PET-OMAD-S (machine-learned potential) run on rhombohedral In2BAlAs4 [R3m] finished: average volume per atom = 23 Å3/atom